Formula	Space group	Case	Functional	Remark	Energy of substitution [eV]
CaMg4Rh	Pmma, #51	Cd-for-Mg substitution (6-fold site), 1 in 16	LAK	doubtful: it includes the strain energy of another functional's geometry	0.09